Simulation summary

According to DFT (PBE), the TaC electrode on a bilayer dielectric of 1.4-nm-thick HfO2 and 0.4-nm-thick SiO2 with 2 nitrogen atom(s) in the oxygen plane and 3 ruthenium atom(s) in the contact plane has a work of separation of 4.19 J/m².
At the PBEsol rigid separation level, TiN on 2.8 nm HfO2 and 0.4 nm SiO2, cap plane with 1 Sc, oxygen plane with 3 N, contact plane with 4 Re shows a work of separation of 7.40 J/m².
According to DFT (PBEsol), the high-k/metal gate stack of WC over 1.4 nm HfO2 over 0.7 nm SiO2 with 3 N incorporated in the oxygen plane has a work of separation of 7.09 J/m².
According to DFT (PBEsol), the Y3Si5–Si junction (B fraction 1/3 in atomic layer 2, doping density N = 3 × 10²⁰ cm⁻³) has a work of separation of 3.10 J/m² and a Fermi-level depth (in the slab's own bands) of 0.00 eV.